## Cu2CrSe4 (I-42m), neutral Cr-on-Cu antisite, 35-atom cell
LDA+U results
M_tot per cell: 5.001 Bohr magnetons
highest spin magnetic moment among all atomic sites: 3.226 Bohr magnetons